Computed values

amorphous HfO2 surface bearing 6.7 OH groups per nm², reaction O-H* + HfCl4 → O-HfCl3* + HCl at a full inhibitor layer of p-toluidine (bound by toluidine + OH* → C7H8N* + H2O; 4.2 per nm²), 1.19 nm² cell
functional: rev-vdW-DF2//r²SCAN+rVV10
remark: not checked against measurements; one patch of a glass that a learned potential made; other bonds change too
reaction energy (from the separated reactants to the adsorbed products): 0.58 eV
reaction energy (from the separated reactants to the separated products): 0.95 eV